DFT results

r²SCAN with a full core hole run on amorphous In-Ga-Zn-O (In:Ga:Zn = 5:1:3), O atom (neighbours Zn at 1.97 Å (which has 4 O), Zn at 2.03 Å (4 O), In at 2.14 Å (5 O), In at 2.19 Å (5 O)), no defects, quench #3, broadening = 1 eV, energy calibrated to expt. ZnO peak (remark: such values missed their lab check; a learned potential made the glass) finished: O K-edge XANES onset energy at σ = 0.25 Mb = 531.84 eV, O K-edge XAS centroid (528–548 eV) = 538.54 eV, position of the 1st of 3 absorption peaks at the O K edge = 533.4 eV, energy of the 2nd of 3 maxima in the oxygen K-edge X-ray absorption spectrum = 538.3 eV, energy position of peak 3 of 3 in the O K-edge absorption spectrum = 545.9 eV
r²SCAN with a full core hole run on amorphous In-Ga-Zn-O (In:Ga:Zn = 1:3:6), O atom (neighbours Zn at 1.97 Å (which has 4 O), Zn at 2.01 Å (5 O), Zn at 2.05 Å (5 O), In at 2.10 Å (6 O)), no defects, quench #1, broadening = 1 eV, energy calibrated to expt. ZnO peak (remark: such values missed their lab check; a learned potential made the glass) finished: O K-edge XANES onset energy at σ = 0.25 Mb = 531.79 eV, O K-edge XAS centroid (528–548 eV) = 538.74 eV, position of the 1st of 3 absorption peaks at the O K edge = 534.6 eV, energy of the 2nd of 3 maxima in the oxygen K-edge X-ray absorption spectrum = 538.9 eV, energy position of peak 3 of 3 in the O K-edge absorption spectrum = 545.7 eV
LAK with a full core hole on r²SCAN geometries run on amorphous oxide of In and Ga in the atomic ratio 1:1, O atom (neighbours Ga at 1.89 Å (which has 4 O), In at 2.05 Å (4 O), In at 2.10 Å (5 O); 2.53 Å from the defect) at an O vacancy (charge +2; the missing O was bonded to 3 In and 1 Ga; nearest metals In at 2.2 Å, Ga at 2.3 Å, In at 2.5 Å, In at 2.6 Å and Ga at 3.8 Å), 1 eV smearing, energy calibration from the experimental ZnO peak position (remark: such values missed their lab check; a learned potential made the glass) finished: O K-edge XANES onset energy at σ = 0.25 Mb = 531.90 eV, O K-edge XAS centroid (528–548 eV) = 538.39 eV, position of the 1st of 4 absorption peaks at the O K edge = 533.2 eV, energy of the 2nd of 4 maxima in the oxygen K-edge X-ray absorption spectrum = 535.3 eV, energy position of peak 3 of 4 in the O K-edge absorption spectrum = 537.7 eV, position of the 4th of 4 absorption peaks at the O K edge = 544.0 eV
LAK with a full core hole on r²SCAN geometries run on amorphous In-Ga-Zn-O (In:Ga:Zn = 2:1:1), O atom (of a hydroxyl; neighbours In at 2.16 Å (which has 5 O), In at 2.22 Å (6 O); H at 0.980 Å; 0.98 Å from the defect) at interstitial H (charge +1; as a hydroxyl; nearest metals Zn at 2.5 Å, In at 2.6 Å, In at 2.7 Å, In at 2.9 Å and In at 3.2 Å), 1 eV smearing, energy calibration from the experimental ZnO peak position (remark: such values missed their lab check; a learned potential made the glass) finished: O K-edge XANES onset energy at σ = 0.25 Mb = 533.26 eV, O K-edge XAS centroid (528–548 eV) = 538.94 eV, position of the 1st of 3 absorption peaks at the O K edge = 535.7 eV, energy of the 2nd of 3 maxima in the oxygen K-edge X-ray absorption spectrum = 541.3 eV, energy position of peak 3 of 3 in the O K-edge absorption spectrum = 545.8 eV
r²SCAN with half a core hole run on amorphous InGaZnO4 (a-InGaZnO4), O atom (neighbours Zn at 1.98 Å (which has 5 O), In at 2.04 Å (5 O), In at 2.14 Å (5 O)), no defects, quench #1, broadening = 1 eV, energy calibrated to expt. ZnO peak (remark: such values missed their lab check; a learned potential made the glass) finished: O K-edge XANES onset energy at σ = 0.25 Mb = 530.83 eV, O K-edge XAS centroid (528–548 eV) = 538.48 eV, position of the 1st of 2 absorption peaks at the O K edge = 532.4 eV, energy of the 2nd of 2 maxima in the oxygen K-edge X-ray absorption spectrum = 538.0 eV
LAK with a full core hole on r²SCAN geometries run on amorphous In-Ga-Zn-O (In:Ga:Zn = 5:1:6), O atom (neighbours Ga at 1.82 Å (which has 4 O), Zn at 1.90 Å (4 O), Zn at 1.95 Å (5 O)), no defects, quench #2, broadening = 1 eV, energy calibrated to expt. ZnO peak (remark: such values missed their lab check; a learned potential made the glass) finished: O K-edge XANES onset energy at σ = 0.25 Mb = 532.06 eV, O K-edge XAS centroid (528–548 eV) = 538.67 eV, position of the 1st of 3 absorption peaks at the O K edge = 534.6 eV, energy of the 2nd of 3 maxima in the oxygen K-edge X-ray absorption spectrum = 537.1 eV, energy position of peak 3 of 3 in the O K-edge absorption spectrum = 538.4 eV
LAK with a full core hole on r²SCAN geometries run on amorphous In-Ga-Zn-O (In:Ga:Zn = 4:2:3), O atom (neighbours Zn at 2.02 Å (which has 4 O), In at 2.06 Å (6 O), Zn at 2.07 Å (4 O), In at 2.14 Å (5 O)), quenched sample #3, defects: none, rearranged to lower energy, broadening: 1 eV, energy calibration: measured ZnO peak (remark: such values missed their lab check; a learned potential made the glass) finished: O K-edge XANES onset energy at σ = 0.25 Mb = 531.34 eV, O K-edge XAS centroid (528–548 eV) = 538.49 eV, position of the 1st of 4 absorption peaks at the O K edge = 532.2 eV, energy of the 2nd of 4 maxima in the oxygen K-edge X-ray absorption spectrum = 535.2 eV, energy position of peak 3 of 4 in the O K-edge absorption spectrum = 538.9 eV, position of the 4th of 4 absorption peaks at the O K edge = 543.5 eV
r²SCAN with a full core hole run on amorphous In-Zn oxide (In:Zn = 1:1), random O atom, defect-free (remark: such values missed their lab check; a learned potential made the glass) finished: 32-site average of the O K-shell photoabsorption threshold Eth (0.25 Mb crossing, 1 eV smearing, calibrated to the experimental ZnO peak position) = 531.61 eV, lowest site-resolved O K-edge NEXAFS onset (32 sites, threshold of 0.25 Mb, spectra broadened by 1 eV and calibrated to the experimental peak of ZnO) = 530.75 eV, max E_onset of the O K edge (32 sites, σ_abs = 0.25 Mb, broadening 1 eV, aligned to exp. ZnO peak) = 532.30 eV, 1σ dispersion in the onset position of the oxygen K absorption edge over 32 sites = 0.40 eV, mean E_onset at the O K edge (10 sites bonded to 2 In + 2 Zn, threshold 0.25 Mb, broadening 1 eV, calibrated to expt. ZnO peak) = 531.86 eV, mean E_onset at the O K edge (9 sites bonded to 3 In + 1 Zn, threshold 0.25 Mb, broadening 1 eV, calibrated to expt. ZnO peak) = 531.53 eV
r²SCAN with half a core hole run on amorphous In-Ga-Zn-O (In:Ga:Zn = 1:3:2), O atom (neighbours Ga at 1.87 Å (which has 5 O), Ga at 1.90 Å (4 O), Zn at 1.98 Å (4 O); 3.96 Å from the defect) at an O vacancy (charge +2; the missing O was bonded to 1 In, 1 Ga and 1 Zn; nearest metals In at 2.2 Å, Ga at 2.5 Å, Zn at 2.7 Å, Zn at 3.0 Å and Ga at 3.8 Å), 1 eV smearing, energy calibration from the experimental ZnO peak position (remark: such values missed their lab check; a learned potential made the glass; includes a lasting rearrangement of the glass) finished: O K-edge XANES onset energy at σ = 0.25 Mb = 532.45 eV, O K-edge XAS centroid (528–548 eV) = 539.18 eV, position of the 1st of 4 absorption peaks at the O K edge = 535.1 eV, energy of the 2nd of 4 maxima in the oxygen K-edge X-ray absorption spectrum = 536.6 eV, energy position of peak 3 of 4 in the O K-edge absorption spectrum = 539.7 eV, position of the 4th of 4 absorption peaks at the O K edge = 541.5 eV
r²SCAN with a full core hole run on amorphous oxide of In and Ga in the atomic ratio 3:1, O atom (neighbours Ga at 1.90 Å (which has 4 O), In at 2.11 Å (5 O), In at 2.25 Å (6 O), In at 2.33 Å (6 O)), no defects, quench #3, broadening = 1 eV, energy calibrated to expt. ZnO peak (remark: such values missed their lab check; a learned potential made the glass) finished: O K-edge XANES onset energy at σ = 0.25 Mb = 532.46 eV, O K-edge XAS centroid (528–548 eV) = 538.10 eV, position of the 1st of 2 absorption peaks at the O K edge = 534.9 eV, energy of the 2nd of 2 maxima in the oxygen K-edge X-ray absorption spectrum = 537.5 eV
LAK with a full core hole on r²SCAN geometries run on amorphous In-Ga-Zn-O (In:Ga:Zn = 3:1:1), O atom (neighbours In at 2.07 Å (which has 5 O), In at 2.11 Å (5 O), In at 2.12 Å (5 O)), no defects, quench #2, broadening = 1 eV, energy calibrated to expt. ZnO peak (remark: such values missed their lab check; a learned potential made the glass) finished: O K-edge XANES onset energy at σ = 0.25 Mb = 531.12 eV, O K-edge XAS centroid (528–548 eV) = 538.28 eV, position of the 1st of 3 absorption peaks at the O K edge = 532.8 eV, energy of the 2nd of 3 maxima in the oxygen K-edge X-ray absorption spectrum = 536.5 eV, energy position of peak 3 of 3 in the O K-edge absorption spectrum = 540.1 eV
LAK with a full core hole on r²SCAN geometries run on amorphous In-Ga-Zn oxide (In:Ga:Zn = 1:1:2), O atom (neighbours Zn at 1.94 Å (which has 4 O), Zn at 1.94 Å (4 O), Zn at 2.00 Å (4 O), In at 2.25 Å (5 O)), defect-free, quenched sample 1, 1 eV broadening, energy scale calibrated to ZnO's measured peak (remark: such values missed their lab check; a learned potential made the glass) finished: O K-edge XANES onset energy at σ = 0.25 Mb = 531.80 eV, O K-edge XAS centroid (528–548 eV) = 538.70 eV, position of the 1st of 3 absorption peaks at the O K edge = 534.1 eV, energy of the 2nd of 3 maxima in the oxygen K-edge X-ray absorption spectrum = 538.4 eV, energy position of peak 3 of 3 in the O K-edge absorption spectrum = 541.5 eV